r2SCAN shifted to the HSE06 gap gives LiGaTeS (Cc, no. 9) a n (λ = 589 nm, E at 23° to a) of 2.56, an index of refraction along b at a wavelength of 589 nm of 2.60 and a principal refractive index at 589 nm (axis inclined 59° to c) of 2.66.
DFT (r2SCAN) gives HfIr2Pt (P4/mmm, no. 123) an orbital-resolved DOS at EF for Hf 5d (eV⁻¹ per Hf atom) of 0.13, an orbital-resolved DOS at EF for Ir 5d (eV⁻¹ per Ir atom) of 0.52 and an orbital-resolved DOS at EF for Pt 5d (eV⁻¹ per Pt atom) of 0.23.
r2SCAN+rVV10 gives RbPuGeTe3 (P2_1/m, no. 11) a Rb-site Vzz of -1.96 ×10²¹ V/m², an asymmetry parameter of the electric field gradient at Rb of 0.15, a magnitude of the Rb quadrupole coupling constant of 6.34 MHz, a highest ν_NQR(Rb) of 3.18 MHz, a Ge-site Vzz of -6.97 ×10²¹ V/m² and an asymmetry parameter of the electric field gradient at Ge of 0.42.
r2SCAN+rVV10 predicts that C8H22I6N2Pb (P21/c) has an effective hole mass along the crystallographic c axis of 0.47 m_e, a hole effective mass along the b axis of 0.52 m_e and a mh* (⊥ bc plane) of 35 m_e.
DFT (r2SCAN) predicts that KCuC2 (P4_2/mmc, no. 131) has an ab-plane hole mass of 0.99 m_e.
r2SCAN shifted to the HSE06 gap with spin–orbit coupling gives Cs2PaSI5 (I4mm, no. 107) a refractive index in the long-wavelength limit of 2.01, an optical dielectric constant of 4.04, a refractive index n (λ = 589 nm) of 2.12, a birefringence in the long-wavelength limit of 0.030, a birefringence at a wavelength of 589 nm of 0.028 and an energy at which direct absorption first reaches 1 per micrometre of 2.73 eV.
DFT (r2SCAN) predicts that Ce3CuS6 (Cmc21) has a conduction-band density-of-states effective mass of 20 m_e, an electron effective density of states (Nc) at 300 K of 2.2e+21 cm⁻³, a separation between the lowest conduction band and the next one of the same spin of 0.08 eV, a hole DOS effective mass of 26 m_e, an effective valence band density of states (300 K) of 3.4e+21 cm⁻³ and a valence-band separation Ev1 − Ev2 within the VBM spin channel of 0.34 eV.
DFT (r2SCAN) predicts that Co2NiPd (P4/nmm, no. 129) has a dNN(Co–Co) of 2.43 angstrom, a Co–Ni nearest-neighbor distance of 2.48 angstrom and a dNN(Pd–Pd) of 2.57 angstrom.